Computed values

Formula, Symmetry, System, Theory, Result, experiment
monoclinic Ba2Sb2Se5, P2_1/c, -, r²SCAN, "theoretical density 5.120 g/cc; average nearest-neighbour interatomic distance 2.749 angstrom; a 9.005 angstrom; lattice parameter b 9.447 angstrom; lattice constant c 7.080 angstrom; ∠(a, c) of the conventional cell 100.5 °", -
monoclinic HgTi2I4, C2/m, -, r²SCAN, "theoretical density 5.359 g/cc; average nearest-neighbour interatomic distance 2.928 angstrom; a 19.95 angstrom; lattice parameter b 3.740 angstrom; lattice constant c 6.680 angstrom; ∠(a, c) of the conventional cell 91.45 °", -
tetragonal Sn2Ni5Ru, I4/mmm, -, r²SCAN, theoretical density 9.949 g/cc; average nearest-neighbour interatomic distance 2.648 angstrom; a 5.296 angstrom; lattice constant c 7.522 angstrom; average distance from the Ru site to its 12 nearest neighbors 2.652 angstrom, -
cubic Cu3LaB, Pm-3m, -, r²SCAN, theoretical density 7.436 g/cc; average nearest-neighbour interatomic distance 2.293 angstrom; a 4.236 angstrom; average distance from the Cu site to its 2 nearest neighbors 2.118 angstrom, -
monoclinic GaIn3Sb4, Pm, -, r²SCAN, "theoretical density 5.567 g/cc; average nearest-neighbour interatomic distance 2.752 angstrom; a 7.497 angstrom; lattice parameter b 4.545 angstrom; lattice constant c 7.890 angstrom; ∠(a, c) of the conventional cell 90.01 °", -
hexagonal GaHf4GeC2, P-6m2, -, r²SCAN, theoretical density 11.41 g/cc; average nearest-neighbour interatomic distance 2.424 angstrom; a 3.289 angstrom; lattice constant c 13.67 angstrom; average distance from the Hf site to its 3 nearest neighbors 2.271 angstrom, -
Al6C3TeS2, C2, -, r²SCAN, "theoretical density 3.295 g/cc; average nearest-neighbour interatomic distance 2.102 angstrom; a 11.73 angstrom; lattice parameter b 4.955 angstrom; lattice constant c 7.285 angstrom; ∠(a, c) of the conventional cell 111.9 °", -
monoclinic Sc3RbK2S6, Cm, -, r²SCAN, "theoretical density 2.878 g/cc; average nearest-neighbour interatomic distance 2.745 angstrom; a 6.618 angstrom; lattice parameter b 11.46 angstrom; lattice constant c 7.787 angstrom; ∠(a, c) of the conventional cell 106.5 °", -
cubic VAu3Se4, P-43m, +0.75% biaxial strain parallel to (110), HSE06, theoretical density 7.100 g/cc; average nearest-neighbour interatomic distance 2.452 angstrom; minimum distance from Se to its nearest neighbors 2.387 angstrom; longest Se–X distance (X = first-shell neighbor) 2.562 angstrom; perpendicular strain ε⊥ along the (110) normal -0.672 %, -
monoclinic Cd2Li2RbKO4, Cm, -, r²SCAN, "theoretical density 4.719 g/cc; average nearest-neighbour interatomic distance 2.247 angstrom; a 15.32 angstrom; lattice parameter b 3.513 angstrom; lattice constant c 6.084 angstrom; ∠(a, c) of the conventional cell 113.4 °", -
triclinic Sn2Li2BrCl5, P1, -, HSE06, theoretical density 3.102 g/cc; average nearest-neighbour interatomic distance 2.518 angstrom; a 6.933 angstrom; lattice parameter b 7.182 angstrom; lattice constant c 7.301 angstrom; average distance from the Sn site to its 6 nearest neighbors 3.000 angstrom, -
CsIF6, R-3m, -, r²SCAN, theoretical density 3.829 g/cc; average nearest-neighbour interatomic distance 2.161 angstrom; average distance from the I site to its 6 nearest neighbors 1.996 angstrom, -
tetragonal WZn2CuAs4, I-42m, -, r²SCAN, theoretical density 6.348 g/cc; average nearest-neighbour interatomic distance 2.410 angstrom; a 5.666 angstrom; lattice constant c 11.04 angstrom; average distance from the Cu site to its 4 nearest neighbors 2.402 angstrom, -
tetragonal Pt5CdP, P4/mmm, -, r²SCAN, theoretical density 16.90 g/cc; average nearest-neighbour interatomic distance 2.531 angstrom; a 3.935 angstrom; lattice constant c 7.101 angstrom; average distance from the Cd site to its 12 nearest neighbors 2.857 angstrom, -
CoCuAl5, Cm, -, r²SCAN, "theoretical density 4.385 g/cc; average nearest-neighbour interatomic distance 2.532 angstrom; a 8.766 angstrom; lattice parameter b 2.787 angstrom; lattice constant c 7.992 angstrom; ∠(a, c) of the conventional cell 93.12 °", -
rhombohedral NbIn2LiO6, R3, -, r²SCAN, theoretical density 5.824 g/cc; average nearest-neighbour interatomic distance 1.983 angstrom; a 5.361 angstrom; lattice constant c 14.62 angstrom; average distance from the In site to its 6 nearest neighbors 2.186 angstrom, -
Ti8Zn3Pt, C2/m, -, r²SCAN, "theoretical density 6.686 g/cc; average nearest-neighbour interatomic distance 2.738 angstrom; a 8.567 angstrom; lattice parameter b 8.567 angstrom; lattice constant c 5.658 angstrom; ∠(a, c) of the conventional cell 112.2 °", -
BeSe, P-3m1, -, r2SCAN+D3(BJ), theoretical density 4.000 g/cc; average nearest-neighbour interatomic distance 2.221 angstrom; a 3.638 angstrom; lattice constant c 6.375 angstrom; minimum Be–neighbor distance d_min 2.221 angstrom, "BeSe (sphalerite, F-43m): density 4.315 g/cm³"
tetragonal CuZnTiHf, P4mm, -, r²SCAN, theoretical density 9.187 g/cc; average nearest-neighbour interatomic distance 2.676 angstrom; a 3.179 angstrom; lattice constant c 6.355 angstrom; average distance from the Zn site to its 14 nearest neighbors 2.882 angstrom, -
Zn2SO, Pmc21, -, r²SCAN, theoretical density 4.856 g/cc; average nearest-neighbour interatomic distance 2.070 angstrom; average bond length from O to its 4 closest atoms 2.007 angstrom; average bond length from S to its 4 closest atoms 2.312 angstrom, -
Sr2Au4ZnAgAl4, C2/m, -, r²SCAN, "theoretical density 8.211 g/cc; average nearest-neighbour interatomic distance 2.729 angstrom; a 16.80 angstrom; lattice parameter b 4.395 angstrom; lattice constant c 7.648 angstrom; ∠(a, c) of the conventional cell 116.9 °", -
monoclinic MgSr5O6, C2/m, -, r²SCAN, "theoretical density 4.860 g/cc; average nearest-neighbour interatomic distance 2.420 angstrom; a 6.165 angstrom; lattice parameter b 10.70 angstrom; lattice constant c 6.138 angstrom; ∠(a, c) of the conventional cell 109.5 °", -
triclinic Ga3AlCaO7, P1, -, r²SCAN, theoretical density 4.057 g/cc; average nearest-neighbour interatomic distance 1.834 angstrom; a 5.575 angstrom; lattice parameter b 7.931 angstrom; lattice constant c 7.947 angstrom; average bond length from Ga to its 4 closest atoms 1.845 angstrom, -
orthorhombic GaInLu3N5, Imm2, -, HSE06, theoretical density 10.36 g/cc; average nearest-neighbour interatomic distance 2.265 angstrom; a 3.278 angstrom; lattice parameter b 4.719 angstrom; lattice constant c 16.16 angstrom; average bond length from Lu to its 6 closest atoms 2.347 angstrom, -
Ba2SrMoO6, Fm-3m, -, HSE06, theoretical density 5.822 g/cc; average nearest-neighbour interatomic distance 2.181 angstrom; a 8.583 angstrom; average distance from the Sr site to its 6 nearest neighbors 2.386 angstrom, -
rhombohedral Ag3PtTa2, R-3m, -, r²SCAN, theoretical density 14.21 g/cc; average nearest-neighbour interatomic distance 2.751 angstrom; a 5.184 angstrom; lattice constant c 13.26 angstrom; average distance from the Ag site to its 6 nearest neighbors 2.618 angstrom, -
tetragonal Ru2CaGeAs, I4mm, -, r²SCAN, theoretical density 7.201 g/cc; average nearest-neighbour interatomic distance 2.585 angstrom; a 4.219 angstrom; lattice constant c 10.10 angstrom; average distance from the Ca site to its 22 nearest neighbors 3.490 angstrom, -
Ag2PdSn, Amm2, -, GGA-PBEsol, theoretical density 10.29 g/cc; average nearest-neighbour interatomic distance 2.709 angstrom; a 4.302 angstrom; lattice parameter b 2.948 angstrom; lattice constant c 11.22 angstrom; average distance from the Pd site to its 7 nearest neighbors 2.891 angstrom, -
rhombohedral AsSb3Se4Te2, R3m, -, r2SCAN+rVV10, theoretical density 6.062 g/cc; average nearest-neighbour interatomic distance 2.829 angstrom; a 4.056 angstrom; lattice constant c 58.32 angstrom; average distance from the As site to its 6 nearest neighbors 2.835 angstrom, -
tetragonal Pt4Zn3Nb, I4/mmm, -, r²SCAN, theoretical density 14.86 g/cc; average nearest-neighbour interatomic distance 2.724 angstrom; a 5.723 angstrom; lattice constant c 7.296 angstrom; average bond length from Nb to its 12 closest atoms 2.770 angstrom; average bond length from Zn to its 12 closest atoms 2.770 angstrom, -
orthorhombic CaSr5As4P2, Amm2, -, r²SCAN, theoretical density 3.963 g/cc; average nearest-neighbour interatomic distance 2.773 angstrom; a 6.134 angstrom; lattice parameter b 14.14 angstrom; lattice constant c 8.116 angstrom; average bond length from Ca to its 6 closest atoms 3.065 angstrom, -
monoclinic MgGeO3 (magnesium metagermanate), P2_1/m, -, rev-vdW-DF2, "theoretical density 3.931 g/cc; average nearest-neighbour interatomic distance 1.807 angstrom; a 5.581 angstrom; lattice parameter b 3.004 angstrom; lattice constant c 7.389 angstrom; ∠(a, c) of the conventional cell 98.73 °", "MgGeO3 (ilmenite, R-3): density 4.97 g/cm³"